Q: What does r²SCAN give for the point defect v_Ca^{0} in Ca2LaAgF8 (calcium lanthanum silver fluoride) [I4/mmm, no. 139] (24-atom simulation cell)?
A: The mean outward shift of the defect site's first shell of neighbours is 0.288 Å and the largest shift of a host atom is 0.458 Å.

Q: What does r²SCAN give for the point defect v_Cu^{0} (site 1 of 5) in Cu14ZnIn intermetallic [P4/mmm, no. 123] (32-atom simulation cell)?
A: The mean outward shift of the defect site's first shell of neighbours is -0.031 Å and the largest shift of a host atom is 0.047 Å.

Task: estimate the r²SCAN result for the point defect v_Au^{0} in Ni5AuSn2 intermetallic [Ama2, no. 40] (48-atom simulation cell).
Answer: mean outward shift of the defect site's first shell of neighbours -0.089 Å and largest shift of a host atom 0.237 Å

Q: What does r²SCAN give for the point defect v_Mg^{0} (site 1 of 2) in Mg2Au intermetallic [Pnma, no. 62] (24-atom simulation cell)?
A: The mean outward shift of the defect site's first shell of neighbours is -0.057 Å and the largest shift of a host atom is 0.513 Å.

Task: estimate the r²SCAN result for the point defect v_Te^{0} in NaRb5O2Te [P4/mmm, no. 123] (36-atom simulation cell).
Answer: mean outward shift of the defect site's first shell of neighbours 0.135 Å and largest shift of a host atom 0.139 Å

Q: What does r²SCAN give for the point defect v_Mg^{0} (next to 12 Co, 1 Mg and 3 Nb) in Mg3NbCo8 intermetallic [P3m1, no. 156] (36-atom simulation cell)?
A: The mean outward shift of the defect site's first shell of neighbours is -0.035 Å and the largest shift of a host atom is 0.187 Å.

Task: estimate the r²SCAN result for the point defect v_Al^{0} in Mg4AlSn intermetallic [P4/mmm, no. 123] (24-atom simulation cell).
Answer: mean outward shift of the defect site's first shell of neighbours 0.053 Å and largest shift of a host atom 0.058 Å

Q: What does GGA-PBEsol give for a neutral Mn-on-W antisite in Ti5WMn4 [P4/mmm] (40-atom cell) (remark: doubtful)?
A: The mean outward shift of the defect site's first shell of neighbours is -0.033 Å and the largest shift of a host atom is 0.061 Å.

Q: What does r²SCAN give for the point defect v_Y^{0} (next to 8 Pt, 2 Sc and 4 Y) in Y5ScPt6 intermetallic [C2/m, no. 12] (24-atom simulation cell)?
A: The mean outward shift of the defect site's first shell of neighbours is 0.017 Å and the largest shift of a host atom is 0.555 Å.

Task: estimate the r²SCAN result for the point defect v_Ga^{0} (site 2 of 3) in Ga5In2As2Sb5 [Imm2, no. 44] (28-atom simulation cell).
Answer: mean outward shift of the defect site's first shell of neighbours -0.205 Å and largest shift of a host atom 0.268 Å

Q: What does r²SCAN give for the point defect v_Sr^{0} in Sr2Au4AgSn3 intermetallic [P-4m2, no. 115] (30-atom simulation cell)?
A: The mean outward shift of the defect site's first shell of neighbours is -0.005 Å and the largest shift of a host atom is 0.285 Å.

Q: What does r2SCAN+rVV10 give for the point defect Pt_Ta^{0} in PtTaS2Se2 [P3m1, no. 156] (24-atom simulation cell)?
A: The mean outward shift of the defect site's first shell of neighbours is -0.026 Å and the largest shift of a host atom is 0.288 Å.

Q: What does r²SCAN give for the point defect v_Pt^{0} in ZrPtSi2 (zirconium platinum silicide) [P2_1/m, no. 11] (32-atom simulation cell)?
A: The mean outward shift of the defect site's first shell of neighbours is -0.204 Å and the largest shift of a host atom is 0.231 Å.

Q: What does r²SCAN give for the point defect v_Hg^{0} in MgHgS2 (magnesium mercury sulfide) [I-42d, no. 122] (40-atom simulation cell)?
A: The mean outward shift of the defect site's first shell of neighbours is -0.067 Å and the largest shift of a host atom is 0.170 Å.

Task: estimate the GGA-PBEsol result for the point defect v_S^{0} (site 2 of 4) in Sn4GeS4Se [Cm, no. 8] (30-atom simulation cell).
Answer: mean outward shift of the defect site's first shell of neighbours -0.139 Å and largest shift of a host atom 0.302 Å

Q: What does GGA-PBEsol give for the point defect v_Sb^{0} (site 5 of 8) in In5Al3Sb8 (indium aluminum antimonide) [Cm, no. 8] (48-atom simulation cell)?
A: The mean outward shift of the defect site's first shell of neighbours is -0.567 Å and the largest shift of a host atom is 0.640 Å.

Q: What does r²SCAN give for the point defect Ca_Sr^{0} in CaSr2SbBr3 [P4/mmm, no. 123] (28-atom simulation cell)?
A: The mean outward shift of the defect site's first shell of neighbours is -0.066 Å and the largest shift of a host atom is 0.070 Å.

Q: What does r²SCAN give for the point defect In_Sb^{0} in GaIn3As3Sb [P1, no. 1] (32-atom simulation cell)?
A: The mean outward shift of the defect site's first shell of neighbours is -0.030 Å and the largest shift of a host atom is 0.376 Å.

Task: estimate the r²SCAN result for the point defect Si_Ti^{0} in Ti2Si3C5 [Imm2, no. 44] (50-atom simulation cell).
Answer: mean outward shift of the defect site's first shell of neighbours -0.113 Å and largest shift of a host atom 0.153 Å

Q: What does r²SCAN give for a neutral Ga-on-Li antisite (site 2 of 2) in Li2InGaTe4 [I-4] (40-atom cell)?
A: The mean outward shift of the defect site's first shell of neighbours is 0.226 Å and the largest shift of a host atom is 0.227 Å.

Q: What does r²SCAN give for the point defect Va_V^{0} (site 1 of 4) in V15Al intermetallic [Pm-3m, no. 221] (32-atom simulation cell)?
A: The mean outward shift of the defect site's first shell of neighbours is -0.107 Å and the largest shift of a host atom is 0.107 Å.

Task: estimate the r²SCAN result for the point defect v_Co^{0} (next to 8 Co, 1 Nb, 1 Ta and 2 Ti) in TiTaNbCo9 intermetallic [Amm2, no. 38] (24-atom simulation cell).
Answer: mean outward shift of the defect site's first shell of neighbours -0.014 Å and largest shift of a host atom 0.112 Å

Task: estimate the r²SCAN result for a neutral Mg vacancy in Ca3MgO4 [Pmmm] (32-atom cell).
Answer: mean outward shift of the defect site's first shell of neighbours 0.242 Å and largest shift of a host atom 0.329 Å

Task: estimate the r²SCAN result for the point defect S_Au^{0} in AuCu2GaS4 (gold copper gallium sulfide) [I-42m, no. 121] (32-atom simulation cell).
Answer: mean outward shift of the defect site's first shell of neighbours 0.070 Å and largest shift of a host atom 0.260 Å

Task: estimate the r²SCAN result for the point defect v_Nb^{0} in TiSi2NbC4 [P3m1, no. 156] (32-atom simulation cell).
Answer: mean outward shift of the defect site's first shell of neighbours 0.128 Å and largest shift of a host atom 0.263 Å

Task: estimate the r²SCAN result for a neutral Sc-on-Ga antisite in ScRu2Ga2 [P4/mbm] (30-atom cell) (remark: doubtful: the cell's symmetry or starting geometry may have kept it from a lower structure).
Answer: mean outward shift of the defect site's first shell of neighbours 0.063 Å and largest shift of a host atom 0.184 Å

Q: What does r²SCAN give for the point defect v_Si^{0} (site 5 of 8) in GeSi11 [Fmm2, no. 42] (36-atom simulation cell)?
A: The mean outward shift of the defect site's first shell of neighbours is -0.091 Å and the largest shift of a host atom is 0.180 Å.

Task: estimate the r²SCAN result for a neutral B vacancy in Sc2Ir5B4 [Fmmm] (33-atom cell).
Answer: mean outward shift of the defect site's first shell of neighbours -0.009 Å and largest shift of a host atom 0.150 Å

Task: estimate the r²SCAN result for a neutral S-on-Th antisite in Cs2BaThS4 [P2/m] (32-atom cell).
Answer: mean outward shift of the defect site's first shell of neighbours 0.179 Å and largest shift of a host atom 0.874 Å

Task: estimate the r²SCAN result for a neutral Hf-on-Pd antisite in HfPdSi [Pnma] (24-atom cell).
Answer: mean outward shift of the defect site's first shell of neighbours 0.036 Å and largest shift of a host atom 0.120 Å

Task: estimate the GGA-PBEsol result for the point defect Li_Sn^{0} (site 1 of 2) in NaLiSn2Br6 (sodium lithium tin bromide) [R3, no. 146] (30-atom simulation cell).
Answer: mean outward shift of the defect site's first shell of neighbours -0.066 Å and largest shift of a host atom 0.351 Å

Task: estimate the r²SCAN result for the point defect v_P^{0} (site 1 of 3) in Al2PAs [C2, no. 5] (36-atom simulation cell).
Answer: mean outward shift of the defect site's first shell of neighbours -0.151 Å and largest shift of a host atom 0.251 Å